Within HSE06-D3(BJ)//r²SCAN+rVV10 with a ωB97M-V cluster correction, the etch step (*O)SiF3 + H2O(g) → *OH + SiF3(OH)(g) (H2O breaking the last Si-O back bond) on α-cristobalite SiO2 cut along the (101) plane and hydroxylated to 4.9 Q³ Si–OH groups per nm² (lateral cell size: 1.63 nm²) (remark: r2SCAN+rVV10 missed its lab check on barriers) is found to have an activation barrier (from the adsorbed state) of 1.36 eV, a transition-state energy (relative to the separated reactants) of 0.81 eV and a reverse barrier (from the adsorbed products) of 1.11 eV.

Within r²SCAN+rVV10, the reaction SnH4(g) → SnH3* + H* (dissociative adsorption) at two top atoms that surface each other across a trough (bare Si and bare Si) on otherwise H-saturated Si(110) (1.25 nm² simulation cell) (remark: this method missed its lab check on barriers; no saddle was found) is found to have an activation barrier (from the start of the path) of 0.00 eV.